r2SCAN with semicore states gives a Ga atom (bonded to 4 O at 1.82 to 1.96 Å) in a-In–Ga–Zn–O with cation ratio In:Ga:Zn = 2:2:1 (pristine structure from quench run 5) (remark: such values missed their lab check; a learned potential made the glass) a quadrupole coupling C_Q of ⁷¹Ga of 16.3 MHz.
r²SCAN predicts that a Ga atom (bonded to 4 O; 3.85 Å from the defect) at an O vacancy holding one H (charge +1; as H on metal; the missing O was bonded to 2 In and 1 Ga; nearest metals Ga at 1.8 Å, In at 2.3 Å, In at 2.4 Å, Ga at 3.3 Å and Zn at 3.4 Å) in InGaZnO<sub>4</sub> in a low-density amorphous state at 4.75 g/cm³ (remark: such values missed their lab check; a learned potential made the glass) has a quadrupole coupling C_Q of ⁷¹Ga of 24.2 MHz and a field-gradient asymmetry η of 0.56.
LAK on r2SCAN geometries gives a Ga atom (bonded to 4 O at 1.81 to 1.89 Å) in amorphous Ga-Zn oxide (Ga:Zn = 1:1) (defect-free, quenched sample 2) (remark: such values missed their lab check; a learned potential made the glass) a quadrupole coupling C_Q of ⁷¹Ga of 18.2 MHz.
r²SCAN gives a Ga atom (bonded to 4 O; 3.77 Å from the defect) at an O vacancy holding two H (charge +2; as one H on metal and a hydroxyl; the missing O was bonded to 3 Ga; nearest metals Ga at 1.8 Å, Ga at 1.9 Å, Ga at 2.2 Å, Ga at 3.4 Å and Ga at 3.7 Å) in a-GaZnO (Ga:Zn = 5:1) (remark: such values missed their lab check; a learned potential made the glass; the sign means little, as η is near 1) a quadrupole coupling C_Q of ⁷¹Ga of 23.7 MHz and a field-gradient asymmetry η of 0.94.
LAK on r2SCAN geometries gives a Ga atom (bonded to 4 O; 2.79 Å from the defect) at interstitial H (charge -1; as H on metal; nearest metals In at 1.8 Å, In at 2.0 Å, Ga at 2.8 Å, Zn at 3.3 Å and Zn at 3.4 Å) in a-In–Ga–Zn–O with cation ratio In:Ga:Zn = 4:2:3 (remark: such values missed their lab check; a learned potential made the glass; usually not the lowest form at this charge; includes a lasting rearrangement of the glass) a quadrupole coupling C_Q of ⁷¹Ga of -16.0 MHz.
r2SCAN with semicore states gives a Ga atom (bonded to 5 O at 1.88 to 2.05 Å) in a-In–Ga–Zn–O with cation ratio In:Ga:Zn = 1:3:6 (pristine structure from quench run 2) (remark: such values missed their lab check; a learned potential made the glass) a quadrupole coupling C_Q of ⁷¹Ga of 18.7 MHz.
r²SCAN predicts that a Ga atom (bonded to 4 O at 1.83 to 1.90 Å) (the 2nd highest in coupling of 3 such) in amorphous Ga-Zn oxide (Ga:Zn = 2:1) (defect-free, quenched sample 1) (remark: such values missed their lab check; a learned potential made the glass; the sign means little, as η is near 1) has a quadrupole coupling C_Q of ⁷¹Ga of -10.9 MHz and a field-gradient asymmetry η of 0.91.
HSE06 on r2SCAN geometries gives a Ga atom (bonded to 5 O; 3.92 Å from the defect) at an O vacancy holding two H (charge 0; as two H on metals; the missing O was bonded to 2 Ga and 1 Zn; nearest metals Ga at 1.9 Å, Ga at 2.0 Å, Zn at 2.2 Å, Ga at 3.1 Å and Ga at 3.2 Å) in amorphous In-Ga-Zn oxide (In:Ga:Zn = 1:3:2) (remark: such values missed their lab check; a learned potential made the glass) a quadrupole coupling C_Q of ⁷¹Ga of 11.8 MHz.
r²SCAN gives a Ga atom (bonded to 4 O and 1 H; to 5 O without the defect; 1.85 Å from the defect) at an O vacancy holding one H (charge +1; as H on metal; the missing O was bonded to 3 Ga; nearest metals Ga at 1.8 Å, Ga at 1.8 Å, Ga at 2.6 Å, Ga at 3.1 Å and Ga at 3.4 Å) in Ga<sub>2</sub>O<sub>3</sub> (amorphous) (remark: such values missed their lab check; a learned potential made the glass) a quadrupole coupling C_Q of ⁷¹Ga of -13.7 MHz and a field-gradient asymmetry η of 0.57.
r2SCAN with semicore states predicts that a Ga atom (bonded to 4 O at 1.82 to 1.88 Å) (the 2nd highest in coupling of 3 such) in a-InGaO (In:Ga = 1:5) (pristine structure from quench run 1) (remark: such values missed their lab check; a learned potential made the glass) has a quadrupole coupling C_Q of ⁷¹Ga of -14.7 MHz.
HSE06 on r2SCAN geometries predicts that a Ga atom (bonded to 4 O; 3.09 Å from the defect) at interstitial H (charge -1; as H on metal; nearest metals Zn at 1.7 Å, Ga at 1.7 Å, Zn at 2.3 Å, Zn at 2.7 Å and Ga at 3.1 Å) in a-In–Ga–Zn–O with cation ratio In:Ga:Zn = 4:1:1 (remark: such values missed their lab check; a learned potential made the glass; usually not the lowest form at this charge) has a quadrupole coupling C_Q of ⁷¹Ga of 14.8 MHz.
HSE06 on r2SCAN geometries gives a Ga atom (bonded to 5 O at 1.87 to 2.05 Å) in a-In–Ga–Zn–O with cation ratio In:Ga:Zn = 2:3:1 (pristine structure from quench run 2) (remark: such values missed their lab check; a learned potential made the glass) a quadrupole coupling C_Q of ⁷¹Ga of -20.4 MHz.
LAK on r2SCAN geometries predicts that a Ga atom (bonded to 4 O; 3.48 Å from the defect) at interstitial H (charge -1; as H on metal; nearest metals Ga at 1.7 Å, In at 2.0 Å, Ga at 3.3 Å, In at 3.3 Å and In at 3.4 Å) in a-InGaO (In:Ga = 1:1) (remark: such values missed their lab check; a learned potential made the glass; usually not the lowest form at this charge) has a quadrupole coupling C_Q of ⁷¹Ga of 20.7 MHz.
HSE06 on r2SCAN geometries predicts that a Ga atom (bonded to 5 O; 3.89 Å from the defect) at an O vacancy (charge +2; the missing O was bonded to 2 In and 1 Ga; nearest metals In at 2.4 Å, Ga at 2.6 Å, Ga at 2.8 Å, In at 3.0 Å and Ga at 3.2 Å) in a-In–Ga–Zn–O with cation ratio In:Ga:Zn = 1:2:1 (remark: such values missed their lab check; a learned potential made the glass) has a quadrupole coupling C_Q of ⁷¹Ga of -13.1 MHz.
r²SCAN gives a Ga atom (bonded to 5 O at 1.83 to 2.19 Å) in a-InGaO (In:Ga = 1:2) (pristine structure from quench run 1) (remark: such values missed their lab check; a learned potential made the glass) a quadrupole coupling C_Q of ⁷¹Ga of 13.8 MHz and a field-gradient asymmetry η of 0.46.
r²SCAN gives a Ga atom (bonded to 4 O; 3.51 Å from the defect) at interstitial H (charge -1; as H on metal; nearest metals Zn at 1.7 Å, Zn at 1.7 Å, Zn at 2.6 Å, Ga at 2.6 Å and Zn at 3.4 Å) in a-GaZnO (Ga:Zn = 1:2) (remark: such values missed their lab check; a learned potential made the glass; usually not the lowest form at this charge) a quadrupole coupling C_Q of ⁷¹Ga of -12.6 MHz and a field-gradient asymmetry η of 0.50.